In3GaS6 (R3)
functional: MS2
electron effective mass m*: 0.08 m₀

Mg3Cd2Zn3O8 (P3m1)
functional: PBE
electron effective mass m*: 0.19 m₀

ordered Cd<sub>0.5</sub>Zn<sub>0.5</sub>S<sub>0.75</sub>Se<sub>0.25</sub> (No. 156)
functional: r2SCAN
electron effective mass m*: 0.16 m₀

LiAgF2 (R-3m), -2% uniaxial strain along [1-100]
functional: PBE
electron effective mass m*: 1.04 m₀